Calculated properties

Ru3Sr2BaO9 in P4/mmm, No. 123, biaxial ε∥ = -1%, (100) plane; PBEsol; volume: 12 Å³/atom
VHf2TaC2 in Cm, No. 8, in the unit cell of TaNb2VC2; r2SCAN; theoretical band gap: 0.0 eV
WNbGeSi3 in Cm, No. 8; PBEsol; density of electronic states g(E) within roughly 0.2 eV on either side of the Fermi level: 0.260 states/eV per atom
Na4SeSO8 in F222, No. 22, [100] axis strained uniaxially by -2.4%; PBEsol; average electron effective mass: 0.66 m0